Formula & Space group & Functional & Result \\
\hline
intermetallic BaAgZn₂ & R3m & DFT-r2SCAN & resistivity times mean free path along worst axis 38.8 ×10⁻¹⁶ Ω m² \\
As₄Hf₂Ni₂Pd₂Ti & Pm & DFT-r2SCAN & states at the Fermi level 0.14 per eV per atom \\
intermetallic FeNi₄Ir₂ & C2/m & DFT-r2SCAN & states at the Fermi level per eV per atom of its element (Fe 3d) 0.58; states at the Fermi level per eV per atom of its element (Ni 3d) 0.89; states at the Fermi level per eV per atom of its element (Ir 5d) 0.85 \\
intermetallic LaZn₅ & P6/mmm & DFT-r2SCAN & field gradient Vzz (La) -1.10 ×10²¹ V/m²; field gradient's asymmetry (La) 0.00; quadrupole coupling size (La) 5.46 MHz; highest NQR line (La) 1.17 MHz \\
SrEuBr₄ (strontium europium bromide) & P2/m & r2SCAN+rVV10 & nearest neighbours (Eu–Br) 3.03 Å; nearest neighbours (Sr–Br) 3.05 Å \\
RbHg5Br11 & C2/m & r2SCAN+rVV10 & electron mass (at 4° from the normal to the ab plane) 0.22 m_e; electron mass (along b) 0.53 m_e; electron mass (at 4° from a) 0.63 m_e \\
AcPtH₂ (actinium platinum hydride) & R-3m & DFT-r2SCAN & plasma frequency 4.32 eV; rms Fermi velocity 6.08 ×10⁵ m/s; resistivity times mean free path 18.3 ×10⁻¹⁶ Ω m²; lowest plasma frequency 4.22 eV; highest plasma frequency 4.36 eV; resistivity times mean free path along best axis 18.3 ×10⁻¹⁶ Ω m² \\
SrNiPdGa5 & Imm2 & DFT-r2SCAN & formation energy -0.51 eV/atom \\
intermetallic Pd₅Sn₇ & I4mm & DFT-r2SCAN & absorption of a small sphere in water (400 to 700 nm) 16 μm²/μm³; absorption of a small sphere in water (700 to 1350 nm) 3.7 μm²/μm³ \\
CsHgNiF₆ (cesium mercury nickel fluoride) & Imma & r2SCAN+U & mean electron effective mass 3.30 m_e \\
intermetallic LaYInAl & F-43m & DFT-r2SCAN & computed band gap 0.00 eV \\
La₂Pd₆Ge (lanthanum palladium germanide) & R-3m & DFT-r2SCAN & bulk modulus 121 GPa \\
At₂BeO₆ & P2₁ & DFT-r2SCAN & nearest neighbours (Be–O) 1.63 Å; nearest neighbours (At–O) 1.93 Å \\
LiReO₄ (lithium perrhenate) & P-1 & DFT-r2SCAN & gap slope with pressure -11.4 meV/GPa; computed gap slope with log volume 0.32 eV; computed least direct gap slope with log volume 0.30 eV; hydrostatic bulk modulus 28.0 GPa \\
InAs (indium(III) arsenide) & P4₂/mnm & r2SCAN+rVV10 & band centre from the valence band top (filled shells, As 4p) -2.45 eV \\
F₂Fr₅NbO₄ & Amm2 & r2SCAN+rVV10 shifted to the HSE06 gap & onset of direct absorption at 1 per μm 5.20 eV; computed onset above band gap 0.67 eV; onset of direct absorption at 10 per μm 6.56 eV; direct absorption at 589 nm 0.00 per μm; efficiency of an ideal solar cell 0.5 μm thick by direct absorption 0.0 % \\